First-principles data

When an O atom (bonded to 1 In and 2 Ga; to 1 In, 2 Ga and 1 Zn without the defect; 3.81 Å from the defect) at interstitial H (charge -1; as a hydroxyl; nearest metals Ga at 2.4 Å, Ga at 2.4 Å, Zn at 2.5 Å, In at 3.1 Å and In at 3.2 Å) in melt-quenched amorphous InGaZnO4 (quench rate 3 K/ps) is calculated with LAK on r2SCAN geometries (remark: such values missed their lab check; a learned potential made the glass; metals trap two of the electrons, and in HSE06 such forms are almost never as stable as charge +1; includes a lasting rearrangement of the glass; the sign means little, as η is near 1), the ¹⁷O NMR quadrupolar coupling parameter C_Q is 4.05 MHz.